DFT results

| Compound | Symmetry | Functional | Long-time d-shell moment in the paramagnet (maximum over sites) [Bohr magnetons] | Largest instantaneous d-shell magnetic moment [Bohr magnetons] | Quasiparticle mass enhancement 1/Z |
|---|---|---|---|---|---|
| Hf₂PdAg | P4/mmm | PBEsol+DMFT | 0.032 | 0.837 | 1.005 |
| Ti₂SiGe₃ | Amm2 | PBEsol+DMFT | 0.200 | 1.648 | 1.143 |
| HfNbSn | Fmm2 | PBEsol+DMFT | 0.203 | 1.770 | 1.103 |
| Ta₂VCN₂ | Cm | PBEsol+DMFT | 0.221 | 1.703 | 1.143 |